Mn2Se3 (R-3)
functional: PBEsol+DMFT
largest local d moment surviving at long times in the paramagnet: 3.831 μ_B
largest instantaneous d-shell magnetic moment: 3.999 μ_B

MnAlPb (P4/nmm), same cell size and shape as MnAlGe
functional: PBEsol+DMFT
largest local d moment surviving at long times in the paramagnet: 1.504 μ_B
largest instantaneous d-shell magnetic moment: 2.297 μ_B
quasi-particle mass in units of the bare band mass: 3.358

RuPtNi3Al5 (P4mm)
functional: PBEsol+DMFT
largest local d moment surviving at long times in the paramagnet: 0.059 μ_B
largest instantaneous d-shell magnetic moment: 1.335 μ_B
quasi-particle mass in units of the bare band mass: 1.140

Ruddlesden–Popper Sr3Ru2O7 (I4/mmm), [110]–[001] shear strain: +3.6%
functional: PBEsol+DMFT
largest local d moment surviving at long times in the paramagnet: 1.203 μ_B
largest instantaneous d-shell magnetic moment: 1.836 μ_B
quasi-particle mass in units of the bare band mass: 2.617

TaAu2Pd (Pmmn)
functional: PBEsol+DMFT
largest local d moment surviving at long times in the paramagnet: 0.000 μ_B
largest instantaneous d-shell magnetic moment: 0.775 μ_B
quasi-particle mass in units of the bare band mass: 1.005

Cr3Pt5 (P4/mmm)
functional: PBEsol+DMFT
largest local d moment surviving at long times in the paramagnet: 3.383 μ_B
largest instantaneous d-shell magnetic moment: 3.653 μ_B

Zn2Ni12CuAg (Cmmm), (001) in-plane biaxial strain of -1.5%
functional: PBEsol+DMFT
largest local d moment surviving at long times in the paramagnet: 0.257 μ_B
largest instantaneous d-shell magnetic moment: 1.014 μ_B
quasi-particle mass in units of the bare band mass: 2.091

Mn4Co8ZnIn3 (Pm-3m)
functional: PBEsol+DMFT
largest local d moment surviving at long times in the paramagnet: 3.544 μ_B
largest instantaneous d-shell magnetic moment: 3.695 μ_B

MnFe2PdCo2 (P4mm)
functional: PBEsol+DMFT
largest local d moment surviving at long times in the paramagnet: 3.616 μ_B
largest instantaneous d-shell magnetic moment: 3.760 μ_B

TiTa4Mo (F-43m)
functional: PBEsol+DMFT
largest local d moment surviving at long times in the paramagnet: 0.173 μ_B
largest instantaneous d-shell magnetic moment: 1.856 μ_B
quasi-particle mass in units of the bare band mass: 1.085

CrCu2 (I4/mmm), on the lattice of CrAu2
functional: PBEsol+DMFT
largest local d moment surviving at long times in the paramagnet: 4.514 μ_B
largest instantaneous d-shell magnetic moment: 4.574 μ_B

ZrVS3Se (Pm), ε_[010] = +1.5%, uniaxial
functional: PBEsol+DMFT
largest local d moment surviving at long times in the paramagnet: 1.053 μ_B
largest instantaneous d-shell magnetic moment: 1.951 μ_B
quasi-particle mass in units of the bare band mass: 1.929